Relaxed structures from a DFT study of HCO adsorbed on Mo(110) precovered with 5.3 I per nm²

They can include metastable forms and reference structures, such as a clean host or a free molecule. Learned potentials proposed many of the starting structures, and made any amorphous part.

A slab (CHI6Mo64O), relaxed in rev-vdW-DF2 with the first 32 atoms held:
73
Lattice="10.9074 0 0 -3.6358 10.2836 0 0 0 22.5" pbc="T T F"
Mo 0 0 6
Mo 2.727 0 6
Mo 5.454 0 6
Mo 8.181 0 6
Mo -0.909 2.571 6
Mo 1.818 2.571 6
Mo 4.545 2.571 6
Mo 7.272 2.571 6
Mo -1.818 5.142 6
Mo 0.909 5.142 6
Mo 3.636 5.142 6
Mo 6.363 5.142 6
Mo -2.727 7.713 6
Mo 0 7.713 6
Mo 2.727 7.713 6
Mo 5.454 7.713 6
Mo 0.909 1.285 8.226
Mo 3.636 1.285 8.226
Mo 6.363 1.285 8.226
Mo 9.089 1.285 8.226
Mo 0 3.856 8.226
Mo 2.727 3.856 8.226
Mo 5.454 3.856 8.226
Mo 8.181 3.856 8.226
Mo -0.909 6.427 8.226
Mo 1.818 6.427 8.226
Mo 4.545 6.427 8.226
Mo 7.272 6.427 8.226
Mo -1.818 8.998 8.226
Mo 0.909 8.998 8.226
Mo 3.636 8.998 8.226
Mo 6.363 8.998 8.226
Mo 2.729 0 10.45
Mo 8.176 0 10.449
Mo 1.789 2.556 10.411
Mo 4.523 2.589 10.433
Mo 2.748 7.697 10.44
Mo 5.474 7.704 10.444
Mo 5.448 0.006 10.466
Mo -0.901 2.56 10.454
Mo 7.273 2.562 10.474
Mo -1.816 5.142 10.474
Mo 0.91 5.145 10.488
Mo 6.366 5.131 10.471
Mo 3.63 5.154 10.48
Mo 0.006 7.713 10.473
Mo 8.171 7.721 10.462
Mo 7.265 10.276 10.475
Mo 0.947 1.28 12.552
Mo 3.609 1.315 12.639
Mo 6.289 1.357 12.565
Mo 2.732 3.784 12.613
Mo 8.24 3.824 12.575
Mo 4.576 6.447 12.645
Mo -0.955 6.46 12.566
Mo 0.98 8.922 12.577
Mo 3.669 9.026 12.601
Mo 6.318 9.008 12.562
Mo 9.088 1.292 12.747
Mo 0.013 3.88 12.746
Mo 5.454 3.925 12.698
Mo -1.805 9.003 12.735
Mo 7.246 6.408 12.753
Mo 1.839 6.474 12.778
C 3.722 4.794 14.155
O 3.358 6.16 14.283
I 7.383 0.298 14.94
I -0.112 9.997 14.943
I -0.109 2.02 14.994
I 7.131 4.402 15.025
I 0.156 5.831 15.01
I 7.388 8.243 14.985
H 4.087 4.416 15.124

A slab (CHI6Mo64O), relaxed in rev-vdW-DF2 with the first 32 atoms held:
73
Lattice="10.9074 0 0 -3.6358 10.2836 0 0 0 22.5" pbc="T T F"
Mo 0 0 6
Mo 2.727 0 6
Mo 5.454 0 6
Mo 8.181 0 6
Mo -0.909 2.571 6
Mo 1.818 2.571 6
Mo 4.545 2.571 6
Mo 7.272 2.571 6
Mo -1.818 5.142 6
Mo 0.909 5.142 6
Mo 3.636 5.142 6
Mo 6.363 5.142 6
Mo -2.727 7.713 6
Mo 0 7.713 6
Mo 2.727 7.713 6
Mo 5.454 7.713 6
Mo 0.909 1.285 8.226
Mo 3.636 1.285 8.226
Mo 6.363 1.285 8.226
Mo 9.089 1.285 8.226
Mo 0 3.856 8.226
Mo 2.727 3.856 8.226
Mo 5.454 3.856 8.226
Mo 8.181 3.856 8.226
Mo -0.909 6.427 8.226
Mo 1.818 6.427 8.226
Mo 4.545 6.427 8.226
Mo 7.272 6.427 8.226
Mo -1.818 8.998 8.226
Mo 0.909 8.998 8.226
Mo 3.636 8.998 8.226
Mo 6.363 8.998 8.226
Mo 8.18 0.019 10.446
Mo 4.535 2.567 10.449
Mo 0.891 5.137 10.446
Mo -2.727 7.723 10.45
Mo -0.895 10.274 10.396
Mo 10.9 0.006 10.47
Mo -0.9 2.564 10.458
Mo 1.81 2.577 10.469
Mo 7.269 2.575 10.477
Mo 3.64 5.143 10.483
Mo 6.373 5.134 10.464
Mo 9.085 5.143 10.477
Mo 0.016 7.709 10.479
Mo 2.736 7.707 10.465
Mo 5.455 7.709 10.483
Mo 1.827 10.271 10.478
Mo 1.003 1.219 12.521
Mo 3.684 1.258 12.645
Mo 6.326 1.339 12.583
Mo 8.225 3.825 12.569
Mo 2.693 3.877 12.589
Mo -0.972 6.445 12.583
Mo 4.529 6.438 12.626
Mo -1.776 8.961 12.645
Mo 6.332 9.024 12.59
Mo 0.833 9.05 12.591
Mo 9.072 1.276 12.731
Mo 0.004 3.876 12.731
Mo 5.42 3.865 12.742
Mo 1.798 6.317 12.72
Mo 7.252 6.456 12.743
Mo 3.733 9.054 12.718
O 2.114 8.148 14.009
C 3.265 7.332 14.134
I -0.094 1.996 14.918
I 7.363 0.521 15.035
I 3.715 2.838 14.989
I 7.103 4.618 14.97
I 0.146 5.738 15.035
I 7.651 8.405 14.99
H 3.492 7.171 15.202

A slab (CHI6Mo64O), relaxed in rev-vdW-DF2 with the first 32 atoms held:
73
Lattice="10.9074 0 0 -3.6358 10.2836 0 0 0 22.5" pbc="T T F"
Mo 0 0 6
Mo 2.727 0 6
Mo 5.454 0 6
Mo 8.181 0 6
Mo -0.909 2.571 6
Mo 1.818 2.571 6
Mo 4.545 2.571 6
Mo 7.272 2.571 6
Mo -1.818 5.142 6
Mo 0.909 5.142 6
Mo 3.636 5.142 6
Mo 6.363 5.142 6
Mo -2.727 7.713 6
Mo 0 7.713 6
Mo 2.727 7.713 6
Mo 5.454 7.713 6
Mo 0.909 1.285 8.226
Mo 3.636 1.285 8.226
Mo 6.363 1.285 8.226
Mo 9.089 1.285 8.226
Mo 0 3.856 8.226
Mo 2.727 3.856 8.226
Mo 5.454 3.856 8.226
Mo 8.181 3.856 8.226
Mo -0.909 6.427 8.226
Mo 1.818 6.427 8.226
Mo 4.545 6.427 8.226
Mo 7.272 6.427 8.226
Mo -1.818 8.998 8.226
Mo 0.909 8.998 8.226
Mo 3.636 8.998 8.226
Mo 6.363 8.998 8.226
Mo 4.559 2.582 10.415
Mo -1.808 5.148 10.423
Mo 0.901 5.138 10.444
Mo 5.445 7.71 10.419
Mo 8.152 7.687 10.436
Mo 1.808 10.267 10.435
Mo 2.726 0.019 10.476
Mo 8.197 0.012 10.457
Mo 9.994 2.548 10.455
Mo 1.83 2.571 10.478
Mo 7.273 2.574 10.452
Mo 3.634 5.145 10.489
Mo 6.339 5.128 10.471
Mo -0.012 7.723 10.499
Mo 2.723 7.715 10.472
Mo -3.622 10.278 10.504
Mo 6.324 1.316 12.548
Mo 3.714 1.288 12.648
Mo -0.02 3.874 12.605
Mo 2.81 3.856 12.565
Mo 8.238 3.862 12.551
Mo -0.87 6.393 12.618
Mo 4.594 6.451 12.623
Mo 7.263 6.471 12.594
Mo 3.639 8.969 12.593
Mo 6.327 9.016 12.611
Mo 0.884 1.297 12.705
Mo 9.08 1.293 12.709
Mo 5.449 3.882 12.746
Mo 1.774 6.446 12.724
Mo 0.85 9.076 12.671
Mo -1.844 8.874 12.751
O 2.42 1.105 14.22
C -0.741 10.046 14.159
I 7.369 2.515 14.869
I 1.383 4.458 14.937
I 10.264 0.13 15.031
I -2.13 7.026 15.006
I 2.302 8.274 14.96
I 5.089 5.453 15.173
H -0.392 9.748 15.159

A slab (CHI6Mo64O), relaxed in rev-vdW-DF2 with the first 32 atoms held:
73
Lattice="10.9074 0 0 -3.6358 10.2836 0 0 0 22.5" pbc="T T F"
Mo 0 0 6
Mo 2.727 0 6
Mo 5.454 0 6
Mo 8.181 0 6
Mo -0.909 2.571 6
Mo 1.818 2.571 6
Mo 4.545 2.571 6
Mo 7.272 2.571 6
Mo -1.818 5.142 6
Mo 0.909 5.142 6
Mo 3.636 5.142 6
Mo 6.363 5.142 6
Mo -2.727 7.713 6
Mo 0 7.713 6
Mo 2.727 7.713 6
Mo 5.454 7.713 6
Mo 0.909 1.285 8.226
Mo 3.636 1.285 8.226
Mo 6.363 1.285 8.226
Mo 9.089 1.285 8.226
Mo 0 3.856 8.226
Mo 2.727 3.856 8.226
Mo 5.454 3.856 8.226
Mo 8.181 3.856 8.226
Mo -0.909 6.427 8.226
Mo 1.818 6.427 8.226
Mo 4.545 6.427 8.226
Mo 7.272 6.427 8.226
Mo -1.818 8.998 8.226
Mo 0.909 8.998 8.226
Mo 3.636 8.998 8.226
Mo 6.363 8.998 8.226
Mo 5.446 0.009 10.445
Mo 4.534 2.549 10.431
Mo 0.893 5.119 10.449
Mo -2.712 7.727 10.431
Mo 0.003 7.691 10.447
Mo 4.537 10.271 10.441
Mo 2.736 0.011 10.465
Mo 1.824 2.558 10.475
Mo 7.293 2.589 10.454
Mo 9.984 2.559 10.462
Mo 6.367 5.15 10.464
Mo 9.088 5.142 10.451
Mo 3.618 5.166 10.467
Mo 2.75 7.703 10.505
Mo 5.445 7.717 10.494
Mo 7.256 10.274 10.455
Mo 6.353 1.273 12.544
Mo 0.916 1.334 12.593
Mo 9.151 1.279 12.641
Mo 2.771 3.82 12.585
Mo 5.443 3.844 12.563
Mo 0.007 3.942 12.597
Mo 7.349 6.38 12.591
Mo -0.968 6.481 12.618
Mo -1.79 8.957 12.635
Mo 0.841 9.01 12.58
Mo 6.355 9.081 12.596
Mo 3.674 1.27 12.735
Mo 8.168 3.818 12.701
Mo 3.607 9.027 12.665
Mo 1.852 6.433 12.771
Mo 4.596 6.385 12.768
O 4.155 7.847 14.313
C 3.138 6.923 14.363
I 5.355 0.051 14.92
I 6.196 5.169 14.919
I 2.218 2.327 14.955
I 0.141 5.648 14.985
I 7.708 8.91 15.068
I 8.815 2.331 15.162
H 3.045 6.508 15.383

A slab (CHI6Mo64O), relaxed in rev-vdW-DF2 with the first 32 atoms held:
73
Lattice="10.9074 0 0 -3.6358 10.2836 0 0 0 22.5" pbc="T T F"
Mo 0 0 6
Mo 2.727 0 6
Mo 5.454 0 6
Mo 8.181 0 6
Mo -0.909 2.571 6
Mo 1.818 2.571 6
Mo 4.545 2.571 6
Mo 7.272 2.571 6
Mo -1.818 5.142 6
Mo 0.909 5.142 6
Mo 3.636 5.142 6
Mo 6.363 5.142 6
Mo -2.727 7.713 6
Mo 0 7.713 6
Mo 2.727 7.713 6
Mo 5.454 7.713 6
Mo 0.909 1.285 8.226
Mo 3.636 1.285 8.226
Mo 6.363 1.285 8.226
Mo 9.089 1.285 8.226
Mo 0 3.856 8.226
Mo 2.727 3.856 8.226
Mo 5.454 3.856 8.226
Mo 8.181 3.856 8.226
Mo -0.909 6.427 8.226
Mo 1.818 6.427 8.226
Mo 4.545 6.427 8.226
Mo 7.272 6.427 8.226
Mo -1.818 8.998 8.226
Mo 0.909 8.998 8.226
Mo 3.636 8.998 8.226
Mo 6.363 8.998 8.226
Mo 8.17 0.012 10.437
Mo 1.778 2.534 10.422
Mo -1.8 5.137 10.446
Mo 0.007 7.703 10.447
Mo 5.46 7.72 10.438
Mo 8.174 7.698 10.412
Mo -0.912 10.278 10.444
Mo -0.002 0.006 10.456
Mo -0.905 2.564 10.478
Mo 4.556 2.587 10.46
Mo 7.266 2.576 10.476
Mo 0.922 5.134 10.497
Mo 6.353 5.148 10.47
Mo 3.617 5.15 10.481
Mo 2.739 7.706 10.48
Mo 1.81 10.279 10.476
Mo -1.783 8.98 12.537
Mo 3.612 1.337 12.578
Mo 9.134 1.263 12.605
Mo 8.117 3.881 12.604
Mo 7.345 6.403 12.607
Mo -0.969 6.47 12.589
Mo 3.701 9.04 12.553
Mo 6.334 8.986 12.588
Mo 0.926 1.27 12.716
Mo 6.358 1.32 12.733
Mo 0.026 3.822 12.7
Mo 2.721 3.772 12.651
Mo 5.385 3.938 12.663
Mo 1.799 6.473 12.725
Mo 0.955 8.995 12.68
Mo 4.615 6.477 12.758
C 3.711 4.812 14.188
O 3.231 6.148 14.252
I 2.607 0.01 14.879
I -0.555 1.976 15.032
I 6.756 3.174 14.984
I 0.107 5.769 14.993
I 6.321 7.427 14.992
I 2.658 9.618 15.014
H 4.076 4.511 15.181
